Calculated properties

Heusler LiAg₂In, r2SCAN structure by r2SCAN + spin-orbit coupling + Boltzmann transport with a constant mean free path (remark: the same calculation in r2SCAN missed its lab check) → apparent carrier density from the size of the mean Hall coefficient at 295 K 9.63 ×10²² cm⁻³, Hall mobility at 295 K per nm of mean free path 0.679 cm²/(V s)